single Ir adatom at a B-type step on Ir(111) with 50% Zn in the edge row, at every other site / transition-state theory on PBEsol with r2SCAN+rVV10's prefactor (remark: the same calculation in r2SCAN+rVV10 missed its lab check on barriers; the adatom is metastable, as it's lower once it enters or rearranges the surface; the added element's arrangement is assumed) / adatom jump rate per path on the terrace at 25 °C 200000 s⁻¹ / adatom jump rate per path on the terrace at 100 °C 5.3e+06 s⁻¹ / adatom jump rate per path on the terrace at 250 °C 2.2e+08 s⁻¹ / adatom jump rate per path on the terrace at 400 °C 1.7e+09 s⁻¹
lone rhodium adatom at an A step on Rh(111) whose edge has bismuth in every second site / transition-state theory on r2SCAN+rVV10 with PBEsol's prefactor (remark: this method missed its lab check on barriers; the adatom is metastable, as it's lower once it enters or rearranges the surface; the slab's magnetism may be an artefact; the added element's arrangement is assumed) / adatom jump rate per path on the terrace at 25 °C 1.7e+10 s⁻¹ / adatom jump rate per path on the terrace at 100 °C 4.4e+10 s⁻¹